[LDA] ZrAgZnIn in P4mm: average DOS within approximately ±0.2 eV of the Fermi level = 0.457 states/eV per atom, average Fermi velocity = 5.333 10⁵ m/s
[LAK] cubic BaFeO3 in Pm-3m, cubic: average DOS within approximately ±0.2 eV of the Fermi level = 0.184 states/eV per atom, spin polarization near E_F = 39.34 %, maximum site-projected spin moment = 3.617 Bohr magnetons
[r²SCAN] orthorhombic Ag2CuIn in Pmmm, orthorhombic: average DOS within approximately ±0.2 eV of the Fermi level = 0.277 states/eV per atom, average Fermi velocity = 12.05 10⁵ m/s, ħω_p (directional average) = 8.586 eV, ρ × λ (directional average) = 8.947 10⁻¹⁶ Ω m²
[LDA] tetragonal Al3W2V in P4/mmm, tetragonal (remark: doubtful): average DOS within approximately ±0.2 eV of the Fermi level = 0.927 states/eV per atom
[r²SCAN] tetragonal Y4AgGa in P4/mmm, tetragonal: average DOS within approximately ±0.2 eV of the Fermi level = 1.190 states/eV per atom, ħω_p (directional average) = 2.787 eV, ω_p (basal plane) = 3.091 eV, intraband plasma energy for polarisation parallel to the c axis = 2.048 eV, ρ × λ (directional average) = 18.39 10⁻¹⁶ Ω m², basal-plane ρλ = 15.30 10⁻¹⁶ Ω m²
[mBEEF] HfZr3Cu2 in P4mm: average DOS within approximately ±0.2 eV of the Fermi level = 0.555 states/eV per atom
[sX-LDA] cubic Hf2MoCu in Fm-3m, cubic: average DOS within approximately ±0.2 eV of the Fermi level = 0.559 states/eV per atom, average Fermi velocity = 5.102 10⁵ m/s
[GGA-PBEsol] tetragonal ZrNi2As2 in I4/mmm, tetragonal: average DOS within approximately ±0.2 eV of the Fermi level = 0.524 states/eV per atom, single-crystal elastic constant C11 = 212.0 GPa, single-crystal elastic constant C12 = 124.4 GPa, single-crystal elastic constant C13 = 130.7 GPa, single-crystal elastic constant C33 = 177.9 GPa, single-crystal elastic constant C44 = -2.71 GPa
[GGA-PBEsol] TiIrSi2 in Pmn21: average DOS within approximately ±0.2 eV of the Fermi level = 0.522 states/eV per atom
[LAK] Ir2InSn in P4/mmm: average DOS within approximately ±0.2 eV of the Fermi level = 0.255 states/eV per atom
[r²SCAN] In2Au4PBi in I4/mmm (remark: doubtful): average DOS within approximately ±0.2 eV of the Fermi level = 0.474 states/eV per atom
[HSE] tetragonal InGa2Zn in P4/mmm, tetragonal (remark: doubtful: it relaxed to a cell whose proportions differ from the given one's by over 8%): average DOS within approximately ±0.2 eV of the Fermi level = 0.317 states/eV per atom, average Fermi velocity = 13.56 10⁵ m/s, single-crystal elastic constant C11 = 56.89 GPa, single-crystal elastic constant C12 = 44.85 GPa, single-crystal elastic constant C13 = 44.59 GPa, single-crystal elastic constant C33 = 53.99 GPa
[LDA] orthorhombic RuNiCu2Al4 in Pmmm, orthorhombic: average DOS within approximately ±0.2 eV of the Fermi level = 0.348 states/eV per atom
[r²SCAN+rVV10] tetragonal Mo2RhNi in P4/mmm, tetragonal: average DOS within approximately ±0.2 eV of the Fermi level = 0.801 states/eV per atom, average Fermi velocity = 3.560 10⁵ m/s, ħω_p (directional average) = 5.979 eV, ω_p (basal plane) = 6.356 eV, intraband plasma energy for polarisation parallel to the c axis = 5.143 eV, ρ × λ (directional average) = 8.764 10⁻¹⁶ Ω m²
[GGA-PBEsol] trigonal CsLiZnF6 in P312, trigonal: average DOS within approximately ±0.2 eV of the Fermi level = 1.167 states/eV per atom, shear modulus (VRH average) = 8.20 GPa, E_VRH = 22.03 GPa, single-crystal elastic constant C11 = 36.83 GPa, single-crystal elastic constant C12 = 23.17 GPa, single-crystal elastic constant C13 = 15.91 GPa
[GGA-PBEsol] tetragonal La3Ga2 in I4/mmm, tetragonal: average DOS within approximately ±0.2 eV of the Fermi level = 1.064 states/eV per atom, single-crystal elastic constant C11 = 46.05 GPa, single-crystal elastic constant C12 = 48.56 GPa, single-crystal elastic constant C13 = 34.56 GPa, single-crystal elastic constant C33 = 41.10 GPa, single-crystal elastic constant C44 = 28.07 GPa
[HSEsol] Ca2NiPd in Fm-3m (remark: doubtful: a missing or small moment may come from starting with too little spin, or none): average DOS within approximately ±0.2 eV of the Fermi level = 0.343 states/eV per atom, average Fermi velocity = 5.932 10⁵ m/s
[GGA-PBEsol] cubic SrLaAgCu in F-43m, cubic, constrained to the CaLaAgCu lattice: average DOS within approximately ±0.2 eV of the Fermi level = 0.704 states/eV per atom, average Fermi velocity = 4.300 10⁵ m/s, ħω_p (directional average) = 4.392 eV, ρ × λ (directional average) = 13.36 10⁻¹⁶ Ω m²
[BEEF-vdW] trigonal Ti3S2Te4 in P3m1, trigonal (remark: doubtful: the average over energy may be far from the value at the Fermi level itself, and can even change the other way): average DOS within approximately ±0.2 eV of the Fermi level = 0.523 states/eV per atom
[TM] tetragonal Ti4IrAu in P4/mmm, tetragonal: average DOS within approximately ±0.2 eV of the Fermi level = 0.479 states/eV per atom
[rSCAN] Ca2PtGaO6 in R-3, at 12 GPa: average DOS within approximately ±0.2 eV of the Fermi level = 0.492 states/eV per atom
[GGA-PBEsol] δ′-niobium nitride in P6_3/mmc, hexagonal, uniaxially strained by +1.5% along [1-100], zero transverse strain: average DOS within approximately ±0.2 eV of the Fermi level = 0.213 states/eV per atom, average Fermi velocity = 4.701 10⁵ m/s, total energy per atom referenced to zero strain = 4.465 meV/atom, σ (uniaxial, tension positive) = 8.909 GPa
[LDA] trigonal BaPdBiO6 in P312, trigonal: average DOS within approximately ±0.2 eV of the Fermi level = 0.910 states/eV per atom
[GGA-PBEsol] rhombohedral Sr2AuAl in R3m, rhombohedral: average DOS within approximately ±0.2 eV of the Fermi level = 0.853 states/eV per atom, average Fermi velocity = 3.507 10⁵ m/s, shear modulus (VRH average) = 9.54 GPa, E_VRH = 25.06 GPa, single-crystal elastic constant C11 = 55.01 GPa, single-crystal elastic constant C12 = 22.03 GPa
[HSE] orthorhombic Sc3W2Se in Immm, orthorhombic: average DOS within approximately ±0.2 eV of the Fermi level = 0.769 states/eV per atom
[LDA] rhombohedral gallium(III) telluride (Ga2Te3) in R-3m, rhombohedral, constrained to the In2Te3 lattice: average DOS within approximately ±0.2 eV of the Fermi level = 0.585 states/eV per atom
[GGA-PBEsol] tetragonal LaRh2Si2N in I4/mmm, tetragonal, biaxially strained by +1.5% in the (100) plane: average DOS within approximately ±0.2 eV of the Fermi level = 0.398 states/eV per atom, total energy per atom referenced to zero strain = 5.888 meV/atom, average of the two in-plane principal stresses (tension taken as positive) = 3.996 GPa
[optB88-vdW] cubic ZrIr2Zn in Fm-3m, cubic: average DOS within approximately ±0.2 eV of the Fermi level = 0.169 states/eV per atom, average Fermi velocity = 4.260 10⁵ m/s
[LDA] orthorhombic TiTaNi2Al4 in Pmm2, orthorhombic, uniaxially strained by -2% along [001]: average DOS within approximately ±0.2 eV of the Fermi level = 0.773 states/eV per atom
[GGA-PBEsol] α-ThSi2-type lanthanum digermanide, uniaxially strained by +1% along [001] (remark: doubtful): average DOS within approximately ±0.2 eV of the Fermi level = 0.379 states/eV per atom
[HSE12] CuAu-type MnRh: average DOS within approximately ±0.2 eV of the Fermi level = 0.293 states/eV per atom, spin polarization near E_F = -27.69 %, maximum site-projected spin moment = 4.361 Bohr magnetons; vs lab value: ordered moment 2.3 μB (tetragonal CuAu (L1_0) type, for Mn, 77 K, neutron diffraction)
[GGA-PBEsol] rhombohedral Al5N2P2As in R3m, rhombohedral, uniaxially strained by -3% along [1-100], zero transverse strain: average DOS within approximately ±0.2 eV of the Fermi level = 0.092 states/eV per atom, total energy per atom referenced to zero strain = 7.132 meV/atom, σ (uniaxial, tension positive) = -4.729 GPa